Calculated properties

Q: What does r²SCAN give for Zr5Fe4Au (space group P4/mmm, no. 123)?
A: The plasma energy is 3.62 eV, the RMS Fermi velocity is 3.41 ×10⁵ m/s, the ρ0 × λ is 14.6 ×10⁻¹⁶ Ω m², the lowest plasma frequency ωp is 1.94 eV, the ωp,max is 4.21 eV and the resistivity–mean free path product along the best axis is 10.8 ×10⁻¹⁶ Ω m².

Q: What does r²SCAN give for ordered Mg2PdIn0.5Ga0.5 (space group P-6m2, no. 187)?
A: The plasma energy is 5.94 eV, the RMS Fermi velocity is 8.95 ×10⁵ m/s, the ρ0 × λ is 13.3 ×10⁻¹⁶ Ω m², the lowest plasma frequency ωp is 4.21 eV, the ωp,max is 6.64 eV and the resistivity–mean free path product along the best axis is 11.2 ×10⁻¹⁶ Ω m².

Q: What does r²SCAN give for Ca2PtCu3Sn4 (space group P-4m2, no. 115)?
A: The plasma energy is 5.40 eV, the RMS Fermi velocity is 7.61 ×10⁵ m/s, the ρ0 × λ is 13.5 ×10⁻¹⁶ Ω m², the lowest plasma frequency ωp is 3.88 eV, the ωp,max is 6.01 eV and the resistivity–mean free path product along the best axis is 11.1 ×10⁻¹⁶ Ω m².

Task: estimate the r²SCAN result for Zr13Co2 (space group P-1, no. 2).
Answer: plasma energy 1.89 eV, RMS Fermi velocity 1.74 ×10⁵ m/s, ρ0 × λ 26.0 ×10⁻¹⁶ Ω m², lowest plasma frequency ωp 1.78 eV, ωp,max 2.00 eV and resistivity–mean free path product along the best axis 23.4 ×10⁻¹⁶ Ω m²

Q: What does r²SCAN give for La2PdZn3Al4 (space group P-4m2, no. 115)?
A: The plasma energy is 4.37 eV, the RMS Fermi velocity is 6.01 ×10⁵ m/s, the ρ0 × λ is 16.6 ×10⁻¹⁶ Ω m², the lowest plasma frequency ωp is 3.95 eV, the ωp,max is 4.56 eV and the resistivity–mean free path product along the best axis is 15.4 ×10⁻¹⁶ Ω m².

Task: estimate the r²SCAN result for Ta4NbIn (space group C2/m, no. 12).
Answer: plasma energy 3.46 eV, RMS Fermi velocity 3.49 ×10⁵ m/s, ρ0 × λ 15.7 ×10⁻¹⁶ Ω m², lowest plasma frequency ωp 2.80 eV, ωp,max 4.13 eV and resistivity–mean free path product along the best axis 11.3 ×10⁻¹⁶ Ω m²

Task: estimate the r²SCAN result for La2Rh3IrP4 (space group P-4m2, no. 115).
Answer: plasma energy 3.18 eV, RMS Fermi velocity 3.56 ×10⁵ m/s, ρ0 × λ 20.0 ×10⁻¹⁶ Ω m², lowest plasma frequency ωp 1.90 eV, ωp,max 3.65 eV and resistivity–mean free path product along the best axis 15.6 ×10⁻¹⁶ Ω m²

Task: estimate the r²SCAN result for Pd8In2Bi (space group P4/mmm, no. 123).
Answer: plasma energy 4.18 eV, RMS Fermi velocity 6.84 ×10⁵ m/s, ρ0 × λ 21.2 ×10⁻¹⁶ Ω m², lowest plasma frequency ωp 4.17 eV, ωp,max 4.18 eV and resistivity–mean free path product along the best axis 20.6 ×10⁻¹⁶ Ω m²

Q: What does r²SCAN give for Ti3Rh2Pt (space group Cmmm, no. 65)?
A: The plasma energy is 4.81 eV, the RMS Fermi velocity is 3.97 ×10⁵ m/s, the ρ0 × λ is 9.71 ×10⁻¹⁶ Ω m², the lowest plasma frequency ωp is 4.41 eV, the ωp,max is 5.30 eV and the resistivity–mean free path product along the best axis is 8.73 ×10⁻¹⁶ Ω m².

Task: estimate the r²SCAN result for WCo2Pt (space group I-4m2, no. 119).
Answer: plasma energy 3.71 eV, RMS Fermi velocity 3.62 ×10⁵ m/s, ρ0 × λ 14.8 ×10⁻¹⁶ Ω m², lowest plasma frequency ωp 3.04 eV, ωp,max 4.00 eV and resistivity–mean free path product along the best axis 12.6 ×10⁻¹⁶ Ω m²

Task: estimate the r²SCAN result for La2ZrNi9 (space group R-3m, no. 166).
Answer: plasma energy 2.45 eV, RMS Fermi velocity 2.17 ×10⁵ m/s, ρ0 × λ 19.0 ×10⁻¹⁶ Ω m², lowest plasma frequency ωp 2.43 eV, ωp,max 2.47 eV and resistivity–mean free path product along the best axis 18.7 ×10⁻¹⁶ Ω m²

Task: estimate the r²SCAN result for CaY4Pt5 (space group P4/mmm, no. 123).
Answer: plasma energy 6.14 eV, RMS Fermi velocity 8.06 ×10⁵ m/s, ρ0 × λ 10.9 ×10⁻¹⁶ Ω m², lowest plasma frequency ωp 5.98 eV, ωp,max 6.22 eV and resistivity–mean free path product along the best axis 10.3 ×10⁻¹⁶ Ω m²

Q: What does r²SCAN give for La3Rh8Pt (space group R-3m, no. 166)?
A: The plasma energy is 3.61 eV, the RMS Fermi velocity is 3.26 ×10⁵ m/s, the ρ0 × λ is 13.1 ×10⁻¹⁶ Ω m², the lowest plasma frequency ωp is 2.97 eV, the ωp,max is 3.90 eV and the resistivity–mean free path product along the best axis is 11.6 ×10⁻¹⁶ Ω m².

Task: estimate the r²SCAN result for CaCuSn2 (space group Cmcm, no. 63).
Answer: plasma energy 4.85 eV, RMS Fermi velocity 9.04 ×10⁵ m/s, ρ0 × λ 19.7 ×10⁻¹⁶ Ω m², lowest plasma frequency ωp 2.40 eV, ωp,max 5.80 eV and resistivity–mean free path product along the best axis 13.9 ×10⁻¹⁶ Ω m²

Task: estimate the r²SCAN result for Si7C (space group P-43m, no. 215).
Answer: plasma energy 0.67 eV, RMS Fermi velocity 3.39 ×10⁵ m/s and ρ0 × λ 416 ×10⁻¹⁶ Ω m²

Q: What does r²SCAN give for ZrNi2B2 (space group Cmc21)?
A: The plasma energy is 3.47 eV, the RMS Fermi velocity is 2.84 ×10⁵ m/s, the ρ0 × λ is 12.6 ×10⁻¹⁶ Ω m², the lowest plasma frequency ωp is 3.20 eV, the ωp,max is 3.76 eV and the resistivity–mean free path product along the best axis is 11.2 ×10⁻¹⁶ Ω m².

Q: What does r²SCAN give for Y5Ru4Sn (space group P4/mmm, no. 123)?
A: The plasma energy is 4.99 eV, the RMS Fermi velocity is 6.72 ×10⁵ m/s, the ρ0 × λ is 13.9 ×10⁻¹⁶ Ω m², the lowest plasma frequency ωp is 3.11 eV, the ωp,max is 5.71 eV and the resistivity–mean free path product along the best axis is 10.7 ×10⁻¹⁶ Ω m².

Task: estimate the r²SCAN result for Pd2Pt5Cu2 (space group C2/m, no. 12).
Answer: plasma energy 4.38 eV, RMS Fermi velocity 2.89 ×10⁵ m/s, ρ0 × λ 9.05 ×10⁻¹⁶ Ω m², lowest plasma frequency ωp 3.66 eV, ωp,max 4.97 eV and resistivity–mean free path product along the best axis 7.17 ×10⁻¹⁶ Ω m²

Q: What does r²SCAN give for FeRuSb4 (space group P2/m, no. 10)?
A: The plasma energy is 1.38 eV, the RMS Fermi velocity is 2.54 ×10⁵ m/s, the ρ0 × λ is 70.9 ×10⁻¹⁶ Ω m², the lowest plasma frequency ωp is 1.17 eV, the ωp,max is 1.62 eV and the resistivity–mean free path product along the best axis is 62.3 ×10⁻¹⁶ Ω m².

Task: estimate the r²SCAN result for Cr9FeB6 (space group I4/m, no. 87).
Answer: plasma energy 2.12 eV, RMS Fermi velocity 1.69 ×10⁵ m/s, ρ0 × λ 19.9 ×10⁻¹⁶ Ω m², lowest plasma frequency ωp 1.82 eV, ωp,max 2.26 eV and resistivity–mean free path product along the best axis 17.9 ×10⁻¹⁶ Ω m²

Task: estimate the r²SCAN result for TaRu2Zn (space group P4/mmm, no. 123).
Answer: plasma energy 4.64 eV, RMS Fermi velocity 4.88 ×10⁵ m/s, ρ0 × λ 12.3 ×10⁻¹⁶ Ω m², lowest plasma frequency ωp 3.46 eV, ωp,max 5.13 eV and resistivity–mean free path product along the best axis 10.6 ×10⁻¹⁶ Ω m²

Task: estimate the r²SCAN result for TiPd3Zn (space group C2/c).
Answer: plasma energy 3.22 eV, RMS Fermi velocity 3.61 ×10⁵ m/s, ρ0 × λ 18.5 ×10⁻¹⁶ Ω m², lowest plasma frequency ωp 2.50 eV, ωp,max 3.91 eV and resistivity–mean free path product along the best axis 13.2 ×10⁻¹⁶ Ω m²

Q: What does r²SCAN give for Pd3GeAs (space group Pmc2_1, no. 26)?
A: The plasma energy is 3.99 eV, the RMS Fermi velocity is 5.47 ×10⁵ m/s, the ρ0 × λ is 18.0 ×10⁻¹⁶ Ω m², the lowest plasma frequency ωp is 3.00 eV, the ωp,max is 4.60 eV and the resistivity–mean free path product along the best axis is 14.4 ×10⁻¹⁶ Ω m².

Q: What does r²SCAN give for BaAu2In (space group R-3m, no. 166)?
A: The plasma energy is 5.40 eV, the RMS Fermi velocity is 7.97 ×10⁵ m/s, the ρ0 × λ is 15.1 ×10⁻¹⁶ Ω m², the lowest plasma frequency ωp is 2.53 eV, the ωp,max is 6.37 eV and the resistivity–mean free path product along the best axis is 11.3 ×10⁻¹⁶ Ω m².

Task: estimate the r2SCAN+rVV10 result for Y5SbSe4 (space group Immm, no. 71).
Answer: plasma energy 5.11 eV, RMS Fermi velocity 7.35 ×10⁵ m/s, ρ0 × λ 14.6 ×10⁻¹⁶ Ω m², lowest plasma frequency ωp 4.43 eV, ωp,max 5.66 eV and resistivity–mean free path product along the best axis 12.4 ×10⁻¹⁶ Ω m²

Task: estimate the r²SCAN result for Ca2Rh3PtSb4 (space group P-4m2, no. 115).
Answer: plasma energy 4.26 eV, RMS Fermi velocity 5.35 ×10⁵ m/s, ρ0 × λ 15.3 ×10⁻¹⁶ Ω m², lowest plasma frequency ωp 2.81 eV, ωp,max 4.82 eV and resistivity–mean free path product along the best axis 11.7 ×10⁻¹⁶ Ω m²

Q: What does r²SCAN give for Ti4WPd3 (space group P4/mmm, no. 123)?
A: The plasma energy is 3.86 eV, the RMS Fermi velocity is 3.32 ×10⁵ m/s, the ρ0 × λ is 11.9 ×10⁻¹⁶ Ω m², the lowest plasma frequency ωp is 2.68 eV, the ωp,max is 4.33 eV and the resistivity–mean free path product along the best axis is 9.56 ×10⁻¹⁶ Ω m².

Q: What does r²SCAN give for Ca7MgZn2 (space group I4/mmm, no. 139)?
A: The plasma energy is 2.65 eV, the RMS Fermi velocity is 3.51 ×10⁵ m/s, the ρ0 × λ is 27.6 ×10⁻¹⁶ Ω m², the lowest plasma frequency ωp is 2.31 eV, the ωp,max is 2.80 eV and the resistivity–mean free path product along the best axis is 24.1 ×10⁻¹⁶ Ω m².

Q: What does r²SCAN give for LaAu2In3 (space group C2/m, no. 12)?
A: The plasma energy is 3.26 eV, the RMS Fermi velocity is 5.51 ×10⁵ m/s, the ρ0 × λ is 27.6 ×10⁻¹⁶ Ω m², the lowest plasma frequency ωp is 2.35 eV, the ωp,max is 4.11 eV and the resistivity–mean free path product along the best axis is 17.5 ×10⁻¹⁶ Ω m².

Task: estimate the r²SCAN result for La5Zn2Te (space group I4/mcm).
Answer: plasma energy 2.16 eV, RMS Fermi velocity 2.37 ×10⁵ m/s, ρ0 × λ 27.7 ×10⁻¹⁶ Ω m², lowest plasma frequency ωp 1.60 eV, ωp,max 2.97 eV and resistivity–mean free path product along the best axis 16.2 ×10⁻¹⁶ Ω m²

Q: What does r²SCAN give for Sc2MnZn3 (space group P63/mmc)?
A: The plasma energy is 3.97 eV, the RMS Fermi velocity is 3.85 ×10⁵ m/s, the ρ0 × λ is 12.9 ×10⁻¹⁶ Ω m², the lowest plasma frequency ωp is 3.09 eV, the ωp,max is 4.34 eV and the resistivity–mean free path product along the best axis is 10.9 ×10⁻¹⁶ Ω m².

Q: What does r²SCAN give for ordered Ba0.5Ca0.5 (space group P4/nmm, no. 129)?
A: The plasma energy is 1.64 eV, the RMS Fermi velocity is 2.80 ×10⁵ m/s, the ρ0 × λ is 55.7 ×10⁻¹⁶ Ω m², the lowest plasma frequency ωp is 1.55 eV, the ωp,max is 1.80 eV and the resistivity–mean free path product along the best axis is 46.7 ×10⁻¹⁶ Ω m².